compound & case & functional & remark & result \\
\hline
bare Si(100), with buckled dimers (p(2×2)) & one impact of a neutral 50 eV Ar atom, incident at 55° from the normal, on a line that passes 0.80 Å from Si at the top and 1.31 Å from Si 1.4 Å below the top, slab at 0 K, depths below the host's highest atom, negative above it & r2SCAN molecular dynamics & one trajectory, not a mean & E_k(projectile) at t = 23.5 fs 24.01 eV; E_k(projectile) at t = 30.1 fs 23.30 eV; E_k(projectile) at t = 49 fs 21.39 eV; E_k(projectile) at t = 68.2 fs 21.87 eV; E_k(projectile) at t = 93.7 fs 21.22 eV; E_k(projectile) at t = 112.8 fs 21.93 eV \\
clean (111)-oriented platinum surface & one impact of a neutral 6.8 eV Xe atom, incidence angle 45° from the surface normal, impact parameters 1.59 and 1.69 Å to two top-layer Pt atoms, slab at 0 K, depth measured from the topmost host atom, positive inward & r2SCAN molecular dynamics & one trajectory, not a mean & E_k(projectile) at t = 113.7 fs 3.93 eV; E_k(projectile) at t = 136.4 fs 3.38 eV; E_k(projectile) at t = 193.3 fs 3.87 eV; E_k(projectile) at t = 246.8 fs 4.10 eV; E_k(projectile) at t = 299.8 fs 4.07 eV; E_k(projectile) at t = 353.2 fs 4.01 eV \\
clean (110)-oriented molybdenum surface & one impact of a neutral 15 eV Ar atom, 0° off-normal, 0 K slab, initial line of flight 0.87 Å from Mo in the top layer and 0.84 Å from Mo at z = 2.1 Å, depth z positive into the slab from the outermost host atom & r2SCAN molecular dynamics & one trajectory, not a mean & E_k(projectile) at t = 1.3 fs 15.03 eV; E_k(projectile) at t = 8.9 fs 15.01 eV; E_k(projectile) at t = 16.6 fs 14.81 eV; E_k(projectile) at t = 24.3 fs 13.84 eV; E_k(projectile) at t = 32.9 fs 7.69 eV; E_k(projectile) at t = 37 fs 3.50 eV \\
bare monoclinic HfO2(-111) & one impact of a neutral 25 eV H atom, incident along the normal, aimed at a point 0.1 Å from the highest Hf atom, on a line that passes 1.69 Å from O at the top and 0.10 Å from Hf 0.9 Å below the top, slab at 0 K, depths below the host's highest atom, negative above it & r2SCAN molecular dynamics & one trajectory, not a mean & E_k(projectile) at t = 5.7 fs 16.93 eV; E_k(projectile) at t = 6.6 fs 24.29 eV; E_k(projectile) at t = 7.6 fs 24.59 eV; E_k(projectile) at t = 8.5 fs 24.51 eV; E_k(projectile) at t = 9.4 fs 24.47 eV \\
clean (100)-oriented tungsten surface & one impact of a neutral 8 eV He atom, 0° off-normal, 0 K slab, initial line of flight 0.81 Å from W in the top layer and 1.67 Å from W at z = 1.5 Å, depth z positive into the slab from the outermost host atom & r2SCAN molecular dynamics & one trajectory, not a mean & E_k(projectile) at t = 0.7 fs 7.98 eV; E_k(projectile) at t = 4 fs 7.92 eV; E_k(projectile) at t = 7.3 fs 7.78 eV; E_k(projectile) at t = 10.7 fs 6.86 eV; E_k(projectile) at t = 14.6 fs 2.22 eV; E_k(projectile) at t = 15.3 fs 2.64 eV \\
free sheet of graphene & one impact of a neutral 25 eV Ar atom, normal incidence, impact parameters 1.10 and 1.11 Å to two top-layer C atoms, slab at 0 K, depth measured from the topmost host atom, positive inward & r2SCAN molecular dynamics & one trajectory, not a mean & E_k(projectile) at t = 72.3 fs 1.62 eV; E_k(projectile) at t = 95.7 fs 1.63 eV \\
Cl-covered Si0.5Ge0.5(100)(2×1) (two Cl per dimer, one on each atom) & one impact of a neutral 50 eV Ar atom, incident along the normal, aimed at a point 0.1 Å from the middle of the widest gap between the top atoms, on a line that passes 1.85 Å from Ge 1.2 Å below the top and 0.23 Å from Ge 2.5 Å below the top, slab at 0 K, depths below the host's highest atom, negative above it & r2SCAN molecular dynamics & one trajectory, not a mean & E_k(projectile) at t = 0.8 fs 50.03 eV; E_k(projectile) at t = 5 fs 49.98 eV; E_k(projectile) at t = 9.2 fs 49.72 eV; E_k(projectile) at t = 13.4 fs 49.17 eV; E_k(projectile) at t = 17.6 fs 48.82 eV; E_k(projectile) at t = 21.9 fs 49.02 eV \\
clean (111)-oriented copper surface & one impact of a neutral 25 eV Ne atom, 0° off normal, aimed 0.1 Å from the uppermost Cu, initial line of flight 0.10 Å from top Cu and 1.36 Å from Cu at depth 2.1 Å, T_sub = 0 K, depth w.r.t. the uppermost host atom (+ below, − above) & r2SCAN molecular dynamics & the pseudopotentials make the closest collision's repulsion too low; one trajectory, not a mean & E_k(projectile) at t = 0.8 fs 25.02 eV; E_k(projectile) at t = 5 fs 24.94 eV; E_k(projectile) at t = 9.3 fs 24.57 eV; E_k(projectile) at t = 13.6 fs 20.83 eV; E_k(projectile) at t = 18.5 fs 0.70 eV; E_k(projectile) at t = 23 fs 5.59 eV \\